First-principles data

compound, symmetry, system, functional, remark, result
Si4O5N2 on Si(001), -, Si atom (bonded to 3 O at 1.62 to 1.68 Å and 1 N at 1.75 Å; 4.4 Å from the defect's centre; 2.8 Å into the amorphous Si4O5N2 from the other interface) at interstitial H (charge +1; 4.9 Å into the amorphous Si4O5N2 from the interface) in a stack, HSE06 ΔSCF, atoms' shifts narrowly missed their lab check; one small model of the interface; the frozen core made Si's shifts 12% too large in test molecules; includes this model's interface dipole, silicon 2p core-electron binding energy relative to its average inside the Si with the defect absent 4.61 eV
film of HfO2 on SiO2-covered Si(001), -, Si atom (bonded to 3 O at 1.66 to 1.69 Å and 1 Hf at 2.75 Å; 1.5 Å from the defect's centre; 0.9 Å into the amorphous SiO2 from the SiO2/HfO2 interface nearest the channel's upper face) at an O vacancy (charge 0; 0.5 Å into the amorphous SiO2 from the SiO2/HfO2 interface nearest the channel's upper face) in a stack, r²SCAN ΔSCF on HSE06 geometries, atoms' shifts narrowly missed their lab check; one small model of the interface; the frozen core made Si's shifts 12% too large in test molecules, XPS binding-energy shift of Si 2p from the same atom's defect-free value -1.92 eV
nitrided SiO2 on Si0.75Ge0.25(110) strained to silicon, -, Si atom (bonded to 2 Si at 2.34 to 2.38 Å and 1 Ge at 2.40 Å; 0.0 Å from the defect's centre; 0.3 Å into the Si0.75Ge0.25 from the interface) at a Si dangling bond (backed by two Si and one Ge) (charge -1; 0.3 Å into the Si0.75Ge0.25 from the interface) in a stack, r²SCAN ΔSCF on HSE06 geometries, atoms' shifts narrowly missed their lab check; one small model of the interface; the frozen core made Si's shifts 12% too large in test molecules, XPS binding-energy shift of Si 2p from the same atom's defect-free value -1.44 eV
SiO2 on (001)-oriented Si with 1.5% compressive biaxial strain applied, -, Si atom (bonded to 3 Si at 2.37 Å; 2.2 Å from the defect's centre; 3.3 Å into the Si from the interface) at a Si vacancy (charge -2; 2.1 Å into the Si from the interface) in a stack, HSE06 ΔSCF, atoms' shifts narrowly missed their lab check; one small model of the interface; the frozen core made Si's shifts 12% too large in test molecules, silicon 2p core-electron binding energy relative to its average inside the Si with the defect absent -1.34 eV
4H-SiC, P63mc, "Si on C's site next to Si on C's site, 4H polytype, charge +2, on the C site with 4 Si at 1.88 to 1.90 Å, atom: Si with 5 Si at 2.18 to 2.55 Å, part of the defect", r²SCAN ΔSCF, such values missed their lab check; the frozen core may make Si's shifts 10 to 20% too large, ΔEB(Si 2p) relative to the perfect-crystal Si site average -1.02 eV; initial-state contribution to the Si 2p core-level shift relative to the average over Si sites in the perfect crystal -0.48 eV; final-state term of the Si 2p CLS (referenced to the mean of all Si sites in the defect-free bulk) -0.54 eV
amorphous SiO2 on amorphous InGaZnO4 (model 2), -, Si atom (bonded to 3 O at 1.62 Å and 1 N at 1.67 Å; bonded to the added N; 3.2 Å into the amorphous SiO2 from the interface) at an O vacancy with added N (charge -1; 1.7 Å into the amorphous SiO2 from the interface) in a stack, HSE06 ΔSCF, atoms' shifts narrowly missed their lab check; one small model of the interface; the frozen core made Si's shifts 12% too large in test molecules, XPS binding-energy shift of Si 2p from the same atom's defect-free value -0.26 eV
SiO2 on 4H-SiC(1-100), -, Si atom (bonded to 4 O at 1.59 to 1.65 Å; 3.3 Å from the defect's centre; 2.0 Å into the amorphous SiO2 from the interface) at a Si dangling bond (backed by three C) (charge 0; spin moment 1 μB; 0.4 Å into the 4H-SiC from the interface) in a stack, r²SCAN ΔSCF on HSE06 geometries, atoms' shifts narrowly missed their lab check; one small model of the interface; the mean of any spin-split line; the frozen core made Si's shifts 12% too large in test molecules, XPS binding-energy shift of Si 2p from the same atom's defect-free value -0.02 eV
monoclinic HfO2(001)/amorphous SiO2 stack, -, Si atom (bonded to 4 O at 1.61 to 1.63 Å; 2.3 Å from the defect's centre; 4.2 Å into the amorphous SiO2 from the interface) at an O vacancy (charge +2; 6.2 Å into the amorphous SiO2 from the interface) in a stack, PBEsol ΔSCF on HSE06 geometries, atoms' shifts narrowly missed their lab check; one small model of the interface; includes a wider rearrangement of the stack; not converged with the cell's size; the frozen core made Si's shifts 12% too large in test molecules, XPS binding-energy shift of Si 2p from the same atom's defect-free value 0.54 eV; initial-state Si 2p binding energy shift relative to the same atom in the defect-free structure 0.61 eV; final-state (screening) contribution to the Si 2p binding energy shift relative to the same atom in the defect-free structure -0.07 eV
coherent Si0.5Ge0.5/Si(001) heterostructure with Si0.5Ge0.5 strained to the substrate, -, Si atom (bonded to 2 Si at 2.33 to 2.35 Å and 2 Ge at 2.39 to 2.42 Å; 3.9 Å from the defect's centre; 4.8 Å into the Si0.5Ge0.5 from the interface) at a Si vacancy (charge 0; 7.7 Å into the Si0.5Ge0.5 from the interface) in a stack, r²SCAN ΔSCF on HSE06 geometries, atoms' shifts narrowly missed their lab check; one small model of the interface; the frozen core made Si's shifts 12% too large in test molecules, XPS binding-energy shift of Si 2p from the same atom's defect-free value -0.17 eV
film of ZrO2 on SiO2-covered Si(001), -, Si atom (bonded to 1 O at 1.68 Å and 3 Si at 2.39 to 2.49 Å; 1.3 Å from the defect's centre; 0.3 Å into the Si from the Si/SiO2 interface at the channel's upper face) at an O vacancy (charge 0; 0.1 Å into the amorphous SiO2 from the Si/SiO2 interface at the channel's upper face) in a stack, HSE06 ΔSCF, atoms' shifts narrowly missed their lab check; one small model of the interface; the frozen core made Si's shifts 12% too large in test molecules, silicon 2p core-electron binding energy relative to its average inside the Si with the defect absent 1.37 eV
o-Hf0.5Zr0.5O2(100) on a-SiO2, -, Si atom (bonded to 3 O at 1.61 to 1.62 Å and 1 Si at 2.33 Å; 1.2 Å from the defect's centre; 5.7 Å into the amorphous SiO2 from the interface) at an O vacancy (charge 0; 5.8 Å into the amorphous SiO2 from the interface) in a stack, HSE06 ΔSCF, atoms' shifts narrowly missed their lab check; one small model of the interface; the alloy is an ordered stand-in; the frozen core made Si's shifts 12% too large in test molecules, XPS binding-energy shift of Si 2p from the same atom's defect-free value -0.66 eV
(001)Si/HfO2 structure, -, Si atom (bonded to 1 O at 1.67 Å and 2 Si at 2.38 Å; 2.1 Å from the defect's centre; 1.9 Å into the Si from the interface) at a Si vacancy (charge 0; 0.4 Å into the Si from the interface) in a stack, PBEsol ΔSCF on HSE06 geometries, atoms' shifts narrowly missed their lab check; one small model of the interface; the frozen core made Si's shifts 12% too large in test molecules, "silicon 2p core-electron binding energy relative to its average inside the Si with the defect absent 1.04 eV; initial-state contribution to the Si 2p core-level shift relative to the mean line position inside the defect-free Si 1.04 eV; Si 2p XPS shift, screening part (ref. average peak position inside defect-free silicon) 0.00 eV"
monoclinic hafnium dioxide, -, "silicon–lithium defect pair (Si_Hf–Li_i), charge -1, atom: Si with 3 O at 1.71 to 1.77 Å and 1 Li at 2.21 Å, part of the defect", PBEsol ΔSCF on r²SCAN geometries, such values missed their lab check; the frozen core may make Si's shifts 10 to 20% too large, Si 2p BE shift referenced to the silicon-on-hafnium defect with charge 0 -2.91 eV
HfO2 with an interfacial layer of SiO2 on Si0.75Ge0.25(001) strained to match silicon, -, "Si atom (bonded to 1 O at 1.64 Å, 1 P at 2.33 Å and 2 Si at 2.33 to 2.35 Å; bonded to the added P; 0.7 Å into the Si0.75Ge0.25 from the Si0.75Ge0.25/SiO2 interface at the channel's lower face) at a Si dangling bond (backed by two Ge and one Si) with P in place of the Si (charge 0; 0.5 Å into the Si0.75Ge0.25 from the Si0.75Ge0.25/SiO2 interface at the channel's lower face) in a stack", HSE06 ΔSCF, atoms' shifts narrowly missed their lab check; one small model of the interface; the alloy is an ordered stand-in; the frozen core made Si's shifts 12% too large in test molecules, Si 2p binding energy shift referenced to the average in the interior of defect-free Si0.75Ge0.25 1.10 eV
alpha-aluminium oxide, R-3c, "calcium–silicon defect pair (Ca_Al–Si_Al), charge 0, atom: Si with 6 O at 1.81 to 1.83 Å, part of the defect", PBEsol ΔSCF on r²SCAN geometries, such values missed their lab check; the frozen core may make Si's shifts 10 to 20% too large, Si 2p BE shift referenced to the silicon-on-aluminum defect with charge +1 -0.57 eV
slab of GaN with Si3N4-covered polar faces, -, Si atom (bonded to 3 N at 1.75 to 1.83 Å and 1 Si at 2.57 Å; 1.3 Å from the defect's centre; 3.3 Å into the amorphous Si3N4 from the interface at the N face (000-1) of GaN) at an N vacancy (charge +1; 4.0 Å into the amorphous Si3N4 from the interface at the N face (000-1) of GaN) in a stack, r²SCAN ΔSCF on HSE06 geometries, atoms' shifts narrowly missed their lab check; one small model of the interface; the frozen core made Si's shifts 12% too large in test molecules, XPS binding-energy shift of Si 2p from the same atom's defect-free value 0.50 eV
slab of Al0.25Ga0.75N with Si3N4-covered polar faces, -, "Si atom (bonded to 2 N at 1.79 to 1.82 Å, 1 Si at 2.33 Å and 1 Ga at 2.40 Å; 1.1 Å from the defect's centre; 1.6 Å into the amorphous Si3N4 from the interface at the metal face (0001) of Al0.25Ga0.75N) at an N vacancy (charge -1; 1.2 Å into the amorphous Si3N4 from the interface at the metal face (0001) of Al0.25Ga0.75N) in a stack", r²SCAN ΔSCF on HSE06 geometries, atoms' shifts narrowly missed their lab check; one small model of the interface; the frozen core made Si's shifts 12% too large in test molecules, Si 2p binding energy shift relative to the average inside the defect-free amorphous Si3N4 -2.15 eV
h-boron nitride, -, "beryllium–silicon defect pair (Be_B–Si_B), at the measured lattice, charge 0, atom: Si with 4 N at 1.62 to 2.01 Å, part of the defect", HSE06 ΔSCF on r²SCAN geometries, such values missed their lab check; the frozen core may make Si's shifts 10 to 20% too large, Si 2p BE shift referenced to the silicon-on-boron defect with charge +1 -1.24 eV
slab of GaN with SiO2-covered polar faces, -, Si atom (bonded to 3 O at 1.60 to 1.66 Å and 1 N at 1.78 Å; 2.4 Å from the defect's centre; 1.1 Å into the amorphous SiO2 from the interface at the N face (000-1) of GaN) at an O vacancy (charge +2; 1.3 Å into the amorphous SiO2 from the interface at the N face (000-1) of GaN) in a stack, HSE06 ΔSCF, atoms' shifts narrowly missed their lab check; one small model of the interface; includes a wider rearrangement of the stack; the frozen core made Si's shifts 12% too large in test molecules, XPS binding-energy shift of Si 2p from the same atom's defect-free value 1.83 eV
(001)Si/Al2O3 structure, -, Si atom (bonded to 1 O at 1.63 Å and 3 Si at 2.35 to 2.43 Å; 3.5 Å from the defect's centre; 0.7 Å into the Si from the interface) at an O vacancy with added 2 H (charge +2; 1.0 Å into the amorphous Al2O3 from the interface) in a stack, r²SCAN ΔSCF on HSE06 geometries, atoms' shifts narrowly missed their lab check; one small model of the interface; includes a wider rearrangement of the stack; the passivant doesn't stay bonded at the defect; the frozen core made Si's shifts 12% too large in test molecules, silicon 2p core-electron binding energy relative to its average inside the Si with the defect absent 0.89 eV